First-principles data

Task: estimate the DFT-LDA result for Ga3PAsSb (P3m1) (-0.75% biaxial strain in the (0001) plane).
Answer: strain-induced change in total energy 1.287 meV atom⁻¹ and average in-plane normal stress (+ tensile, − compressive) -1.208 GPa

Task: estimate the PET-MAD-S 1.6 (machine-learned potential) result for HfTa3O8 (Pmmm) (-4.5% uniaxial strain along [010]).
Answer: strain-induced change in total energy 31.18 meV atom⁻¹ and stress along the uniaxial loading direction (positive for tension) -19.52 GPa

Q: What does DFT (PBEsol) give for FeCd13 (C2/m) (+3% uniaxial strain along [010]) (remark: doubtful)?
A: The strain-induced change in total energy is 0.954 meV atom⁻¹.

Task: estimate the PET-OMAD-S (machine-learned potential) result for Pb4SnSe5 (I4/mmm) (-1.6% uniaxial strain along [001]).
Answer: strain-induced change in total energy 2.991 meV atom⁻¹ and stress along the uniaxial loading direction (positive for tension) -2.199 GPa

Task: estimate the MACE-MPA-0 (machine-learned potential) result for Zr3HfO8 (P-4m2) (+2.25% biaxial strain in the (001) plane, other dimensions held).
Answer: strain-induced change in total energy 19.24 meV atom⁻¹ and average in-plane normal stress (+ tensile, − compressive) 11.28 GPa

Q: What does PET-MAD-S 1.6 (machine-learned potential) give for α-trigermanium tetranitride (+3% biaxial strain in the (0001) plane)?
A: The strain-induced change in total energy is 24.48 meV atom⁻¹ and the average in-plane normal stress (+ tensile, − compressive) is 10.25 GPa.

Task: estimate the PET-OMAD-S (machine-learned potential) result for WReO6 (P4/mmm) (+3% uniaxial strain along [001]).
Answer: strain-induced change in total energy 21.11 meV atom⁻¹ and stress along the uniaxial loading direction (positive for tension) 16.00 GPa

Q: What does CHGNet 0.3.0 (machine-learned potential) give for cobalt monoselenide (P63/mmc) (+1.5% uniaxial strain along [0001]) (remark: doubtful: it relaxed to a cell whose proportions differ from the given one's by over 8%)?
A: The strain-induced change in total energy is 1.151 meV atom⁻¹ and the stress along the uniaxial loading direction (positive for tension) is 1.255 GPa.

Task: estimate the PBE+D3(BJ) result for CdHgPCl (Pmm2) (+1.2% biaxial strain in the (010) plane).
Answer: strain-induced change in total energy 1.547 meV atom⁻¹ and average in-plane normal stress (+ tensile, − compressive) 0.736 GPa

Task: estimate the rigid-ion Morse (force field) result for SnGe2SiO8 (Imm2) (+3% biaxial strain in the (100) plane).
Answer: strain-induced change in total energy 18.78 meV atom⁻¹ and average in-plane normal stress (+ tensile, − compressive) 8.903 GPa

Q: What does SevenNet-0 (machine-learned potential) give for Co3Cu3Sn2 (Pmm2) (+2.4% uniaxial strain along [100], other dimensions held)?
A: The strain-induced change in total energy is 3.744 meV atom⁻¹ and the stress along the uniaxial loading direction (positive for tension) is 3.519 GPa.

Task: estimate the PET-OMat-S (machine-learned potential) result for cubic BaSnO3 (Pm-3m) (-1.5% uniaxial strain along [001]).
Answer: strain-induced change in total energy 2.296 meV atom⁻¹ and stress along the uniaxial loading direction (positive for tension) -3.395 GPa

Task: estimate the PBE+D3(BJ) result for Si2GeO6 (C222) (-2% biaxial strain in the (010) plane).
Answer: strain-induced change in total energy 6.196 meV atom⁻¹ and average in-plane normal stress (+ tensile, − compressive) -3.379 GPa

Q: What does DFT (PBEsol) give for an ultrathin sheet of HfW2S3Se3 (+1% biaxial strain in its plane)?
A: The strain-induced change in total energy is 2.763 meV atom⁻¹ and the average in-plane stress σ2D (+ tensile, − compressive) is 1.368 N/m.

Task: estimate the LCBOP (force field) result for an ultrathin sheet of carbon (+4% uniaxial strain in its plane, at right angles to a shortest lattice vector).
Answer: strain-induced change in total energy 38.22 meV atom⁻¹ and 2D uniaxial stress σ (positive in tension) 11.40 N/m

Task: estimate the SevenNet-l3i5+D3(BJ) (machine-learned potential) result for calcium dichloride (Fm-3m) (+2% biaxial strain in the (001) plane).
Answer: strain-induced change in total energy 6.320 meV atom⁻¹ and average in-plane normal stress (+ tensile, − compressive) 1.982 GPa